{"formula": "gas-phase conversion of NbF2I3 to NbFI4 via protonolysis by HI with release of HF", "xc": "ωB97X-D3(BJ)", "Nb-I distance (new bond in the first product) [Å]": 2.59, "Nb-I Mayer bond order (new bond in the first product)": 1.25, "Hirshfeld charge on the Nb in the first product [e]": 0.56, "H-F distance (new bond in the second product) [Å]": 0.93, "H-F Mayer bond order (new bond in the second product)": 0.97}